| crystal | space group | system | method | remark | result |
|---|---|---|---|---|---|
| IGZO | P2/m | rhodium substitutional on gallium, Ga and Zn ordered in rows, charge +1, spin 1/2, about Cs symmetry, nucleus: Ga with 4 O at 1.88 to 1.91 Å, 3.15 Å from the atom with the most spin | PBEsol on HSE06 geometries | - | Voronoi atomic spin population ρ -0.001 electrons |
| wurtzite GaN with Be on 4.17% of the cation sites and Sn on 4.17% of the cation sites | - | stress-free, one quasi-random Ga44Be2Sn2N48 cell | r2SCAN | not checked against measurements | unit-cell edge length a 3.183 Å; lattice parameter c 5.182 Å |
| HCl-covered hydroxylated monoclinic HfO2(-111) (terminal OH 2.3 nm⁻², bridging OH 2.3 nm⁻², HCl 6.1 nm⁻²) | - | reaction HCl(g) → HCl(surface, split or whole), cell area 1.31 nm² | RPBE//r2SCAN+rVV10 | not checked against measurements | average reaction energy from zero to this coverage -0.62 eV; average ΔE of reaction over the coverage range from 4.6 per nm² to the present coverage -0.04 eV |
| a-In-Ga-O (cation ratio In:Ga = 1:5) | - | O atom (bonded to 2 In and 1 Ga; to 2 In and 2 Ga without the defect; 2.89 Å from the defect) at interstitial H (charge +1; as a hydroxyl; nearest metals Ga at 2.4 Å, Ga at 2.5 Å, In at 2.7 Å, Ga at 2.8 Å and Ga at 3.0 Å) | LAK on r2SCAN geometries | such values missed their lab check; a learned potential made the glass | ¹⁷O QCC (C_Q) 3.77 MHz |
| single Cu adatom on 2 ML pseudomorphic Ru/Cu(111) | - | - | PBEsol | the adatom is partly embedded, or the surface buckles under it; probably depends on the cell's size; the added element's arrangement is assumed | nearest-neighbor Ru distance at the lowest-energy site 2.50 Å; vertical adatom height in the most favourable adsorption site, referenced to the clean surface's outermost atom 1.89 Å; Bader charge at the preferred adsorption site 0.09 e; Hirshfeld spin moment (absolute value) of the adsorbed atom at its global-minimum adsorption site 0.00 μB |
| [Ga(C2F3O2)(H2O)5]²⁺ in aqueous solution | - | octahedral, singlet, ligand bound by 1 carboxyl O; ligand, in any protonation state: trifluoroacetate | B3LYP-D4/C-PCM with 12 explicit outer waters | - | d_av(Ga–O_carboxyl) 2.019 Å; average Ga–O distance to the coordinated water molecules 1.996 Å; n_HB donated to outer-shell waters 9; total number of HBs accepted from the outer solvating waters 2 |
| NH3 adsorbed on the Ir(111) surface precovered with 7.8 × 10^14 NH/cm² | - | A = 1.03 nm² | r2SCAN+rVV10//rev-vdW-DF2 | the same calculation in rev-vdW-DF2 missed its lab check on clean surfaces | ΔE_ads (negative for stable adsorption) -0.87 eV; change in adsorption energy relative to the clean surface (positive = weaker binding) 0.61 eV |
| methylated amorphous SiO2 (a model of SiOCH), with 2.8 Si-CH3 and 1.4 OH per nm² | - | reaction [CHO2]* + Ru(tmm)(CO)3 → [CHO2]Ru(tmm)(CO)2* + CO (Ru(tmm)(CO)3 = tricarbonyl(trimethylenemethane)ruthenium) at a full inhibitor layer of HCOOH (bound by HCOOH + OH* → CHO2* + H2O; 1.4 per nm²), 1.45 nm² cell | r2SCAN+rVV10 | an unconfirmed saddle; one patch of a glass that a learned potential made; the slab may have a lower form | reacting Ru-O distance at the transition state 2.58 Å; reacting Ru-C distance at the transition state 2.64 Å |